DFT results

amorphous HfO₂ with 6.7 OH per 100 Å² of surface, reaction C3H9OSi* + H2O → C3H10OSi + OH* at a full inhibitor layer of chlorotrimethylsilane (bound by SiMe3Cl + H* → SiC3H9* + HCl; 2.5 per nm²), 1.19 nm² cell by r2SCAN+rVV10 (remark: this method missed its lab check on layers' densities and losses; one patch of a glass that a learned potential made) => activation barrier (from the adsorbed state) 1.08 eV, transition-state energy (relative to the separated reactants) 0.07 eV, reaction energy (from the separated reactants to the adsorbed products) -0.19 eV, reaction energy (from the separated reactants to the separated products) 0.47 eV, desorption energy of the gaseous product 0.65 eV